1. Pd6AuIn5 in Immm: r2SCAN reflectance (450 nm) 38 %, reflectance (550 nm) 39 %, reflectance (633 nm) 65 %, reflectance (650 nm) 71 %
2. Au2Zn in I4/mmm, tetragonal: r2SCAN reflectance (450 nm) 63 %, reflectance (550 nm) 78 %, reflectance (633 nm) 85 %, reflectance (650 nm) 86 %